DFT-LDA predicts that a sheet of rhombohedral PbTiCl6 (R3) (1L) has an electron effective mass of 3.40 electron masses.

MS2 gives cubic Y3LuN4 (Pm-3m) an electron effective mass of 0.18 electron masses.